Simulation summary

Task: estimate the PET-OMAD-S (machine-learned potential) result for Au$_{\mathrm{Ag}}$ (site 2 of 3) in Pd-Ag compound Pd$_{3}$Ag$_{5}$ [Cmmm, #65] (1-in-20 replacement).
Answer: substitution energy -0.2 eV

Q: What does HSE06 hybrid DFT give for the (0001) surface of SrAg2S2 [P-3m1] (20.7 Å film)?
A: The mean distance to the nearest neighbour is 2.696 Å, the distance between the film's outermost nuclei is 18.69 Å and the shortest distance between two atoms is 2.546 Å.

Task: estimate the GGA-PBEsol result for TiSiC2 [P3m1].
Answer: lowest optical phonon at the zone centre (negative if imaginary) 200.4 cm⁻¹

Q: What does r2SCAN-L give for neutral N$_{\mathrm{i}}$ in La-Pd-Tl compound LaPdTl [P31m, #157] (27-atom cell, chemical potentials of the pure elements) (remark: doubtful: it includes the strain energy of another functional's geometry)?
A: The formation energy is -0.8 eV.

Task: estimate the GW (G0W0 from r2SCAN) result for the (001) facet of rocksalt KBr [Fm-3m, #225] (film 16.4 angstroms in thickness) (remark: doubtful).
Answer: share of 589 nm light that the free film absorbs 0.000 % and share of 193 nm light that the free film absorbs 0.000 %

Task: estimate the TASK result for an isolated sheet of AsSe$_{2}$ [C2, #5] (N = 2 layers) (remark: doubtful).
Answer: ionization energy 5.3 eV

Task: estimate the r2SCAN meta-GGA result for MgZn$_{3}$S$_{2}$Se$_{2}$ [Pmm2, #25].
Answer: volume 22 Å³ per atom

Task: estimate the PET-OMAD-S (machine-learned potential) result for the Sr-Mg-Au-Zn compound SrMgAu$_{2}$Zn$_{2}$ [P-3m1, #164] (remark: without LO-TO splitting).
Answer: highest zone-center phonon 219 cm⁻¹

Task: estimate the vdW-DF-C09 result for NaLiMnIBr$_{3}$ [P1, #1] (remark: doubtful: it includes the strain energy of another functional's geometry).
Answer: energy of mixing from NaLiMnI4 and NaLiMnBr4 in the I-4 structure -7.418 meV/atom

Q: What does HSE06 hybrid DFT give for the (001) surface of AmI2 [P21/c] (7.6 Å film)?
A: The largest spin moment on one atom is 6.706 μB.

Task: estimate the PBEsol+DMFT result for a neutral Co vacancy in ScHfCo4 [F-43m] (24-atom cell).
Answer: largest lasting moment of a d shell in the paramagnet 0.312 μB and largest instantaneous moment of a d shell 1.481 μB

Task: estimate the HSE06 hybrid DFT result for the (10-10) facet of Sc-Ru-Pd-In compound Sc$_{3}$Ru$_{2}$PdIn$_{3}$ [P-62m, #189] (film 19.8 angstroms in thickness).
Answer: work function 3.8 eV

Q: What does rVV10 give for an isolated sheet of Sb$_{2}$SSe$_{2}$ [R3m, #160] (N = 2 layers) (remark: doubtful)?
A: The ionization energy is 6.0 eV.

Q: What does r2SCAN+SOC give for the (100) facet of francium platinum hydride (Fr$_{2}$PtH$_{2}$) [I4/mmm, #139] (film 8.8 angstroms in thickness) (remark: doubtful: it includes the strain energy of another functional's geometry)?
A: The surface energy is 0.4 J/m².

Q: What does PBEsol+DMFT give for neutral V$_{\mathrm{Sr}}$ in sodium strontium ruthenium oxide (NaSrRu$_{2}$O$_{6}$) [Pmc2$_{1}$, #26] (40-atom simulation cell)?
A: The largest lasting moment of a d shell in the paramagnet is 1.600 μB and the largest instantaneous moment of a d shell is 2.174 μB.

Task: estimate the HSEsol result for the (10-10) facet of scandium nickel gallium germanide (Sc$_{3}$NiGa$_{3}$Ge$_{2}$) [P-62m, #189] (film 22.9 angstroms in thickness).
Answer: density of states within about 0.2 eV of the Fermi level 0.326 states/eV per atom

Task: estimate the r2SCAN+D3(BJ) result for Si$_{\mathrm{Se}}$ in 1T-VSe$_{2}$ (1-in-18 replacement) (remark: doubtful: it includes the strain energy of another functional's geometry).
Answer: substitution energy 2.7 eV

Task: estimate the GGA-PBEsol result for the (110) facet of strontium niobium oxide (Sr$_{2}$Nb$_{2}$O$_{7}$) [C2/m, #12] (film 5.6 angstroms in thickness).
Answer: surface energy 0.6 J/m²

Task: estimate the r2SCAN+SOC result for neutral V$_{\mathrm{Au}}$ (site 3 of 3) in Ca-Mg-Au-Ga compound Ca$_{2}$MgAu$_{4}$Ga$_{3}$ [P-4m2, #115] (30-atom cell, chemical potentials of the pure elements) (remark: doubtful: it includes the strain energy of another functional's geometry).
Answer: formation energy 1.8 eV

Q: What does PBEsol+D3(BJ) give for the (010) surface of RbHS [P21/m] (5.0 Å film)?
A: The ionization energy is 4.6 eV.

Q: What does GGA-PBEsol give for B5N4As [I-4m2]?
A: The volume is 7 Å³ per atom.

Q: What does PET-OMat-S (machine-learned potential) give for MnFe2Co2 [P3m1]?
A: The formation energy is 0.0 eV per atom.

Q: What does GW (G0W0 from r2SCAN) give for KO$_{2}$Cl [Cmcm, #63]?
A: The calculated widest gap near the Fermi level is 5.773 eV and the calculated gap between filled and empty levels is 5.773 eV.

Q: What does GGA-PBEsol give for strontium iron platinum oxide (Sr$_{4}$FePtO$_{8}$) [Cmmm, #65]?
A: The formation energy is -2.2 eV per atom.